Simulation summary

compound; space group; method; result
SnHg2Br2; R-3m, #166; r2SCAN+rVV10 shifted to the HSE06 gap; "computed energy difference ΔE (absorption onset minus band gap) 0.15 eV; direct absorption onset at α = 10 μm⁻¹ 2.28 eV; α_direct at λ = 589 nm 2.0 per μm; photovoltaic efficiency limit of a 0.5 μm film from direct optical transitions 26.7 %"
ordered Mg2Ge0.5Si0.5; P4/mmm, #123; r2SCAN; "elastic stiffness constant C11 124 GPa; elastic stiffness constant C12 25.0 GPa; elastic stiffness constant C13 22.4 GPa; elastic stiffness constant C33 126 GPa; elastic stiffness constant C44 49.4 GPa; elastic stiffness constant C66 51.9 GPa"
ScIn2CrS6; R3; r2SCAN shifted to the HSE06 gap; "n⊥c (λ = 589 nm) 3.16; refractive index n in the crystallographic c direction at λ = 589 nm 3.18"
AgLaBaO3; P21/m, #11; r2SCAN; band gap Eg neglecting spin-orbit coupling (r2SCAN) 3.14 eV
NiK2F5; P4/mmm, #123; r2SCAN+U shifted to the HSE06 gap; "direct absorption onset at α = 1 μm⁻¹ 4.41 eV; computed energy difference ΔE (absorption onset minus band gap) 0.74 eV; direct absorption onset at α = 10 μm⁻¹ 5.12 eV; α_direct at λ = 589 nm 0.00 per μm; photovoltaic efficiency limit of a 0.5 μm film from direct optical transitions 0.0 %"
MnTi; Pm-3m, #221; r2SCAN; "reflectance (λ = 450 nm) 47 %; reflectance (λ = 550 nm) 44 %; reflectance (λ = 633 nm) 44 %; reflectance (λ = 650 nm) 44 %"
WLa2O6; P2/c, #13; r2SCAN; "average Bader charge of La 2.21 e; average Bader charge of W 3.09 e; average Bader charge of O -1.25 e"
Np2AcLiN4; Cmcm, #63; r2SCAN; "orbital-resolved DOS at EF for Ac 6d (eV⁻¹ per Ac atom) 0.052; orbital-resolved DOS at EF for Ac 5f (eV⁻¹ per Ac atom) 0.010; orbital-resolved DOS at EF for Np 6d (eV⁻¹ per Np atom) 0.036; orbital-resolved DOS at EF for Np 5f (eV⁻¹ per Np atom) 0.25; orbital-resolved DOS at EF for N 2p (eV⁻¹ per N atom) 0.037"
HgCsBr3; Pm-3m, #221; r2SCAN+rVV10; "average Bader charge of Cs 0.87 e; average Bader charge of Hg 0.74 e; average Bader charge of Br -0.54 e"
FrNbAs2O8; C2/m, #12; r2SCAN; "convex hull distance ΔE_hull 0.0 meV per atom; density 4.45 g cm⁻³; E_form (SOC) -1.930 eV/atom"
GaAu2Ag6; C2/m, #12; r2SCAN; DOS at the Fermi level 0.27 per eV per atom
Zr2ZnAl3; P63/mmc; r2SCAN; "absolute value of the nuclear quadrupole coupling constant of zinc 10.5 MHz; highest pure quadrupole resonance frequency of zinc 3.16 MHz; Al-site Vzz 0.83 ×10²¹ V/m²; asymmetry parameter of the electric field gradient at Al 0.78; absolute value of the nuclear quadrupole coupling constant of aluminum 2.96 MHz; highest pure quadrupole resonance frequency of aluminum 0.812 MHz"
Ga3Pt4Ba2Si; P-4m2, #115; r2SCAN; "imaginary part of the interband dielectric function at 0.5 eV 70; imaginary part of the interband dielectric function at 0.75 eV 36; imaginary part of the interband dielectric function at 1 eV 41; imaginary part of the interband dielectric function at 1.25 eV 30; imaginary part of the interband dielectric function at 1.5 eV 21; imaginary part of the interband dielectric function at 2 eV 14"
AgCu3; C2/m, #12; r2SCAN; "orbital-resolved DOS at EF for Cu 3d (eV⁻¹ per Cu atom) 0.085; orbital-resolved DOS at EF for Ag 4d (eV⁻¹ per Ag atom) 0.052"
RhTa5; P4/mmm, #123; r2SCAN; mean atomic volume 17.2 A^3/atom
LaSr2Sb2; P-3m1, #164; r2SCAN+rVV10; mean atomic volume 37.4 A^3/atom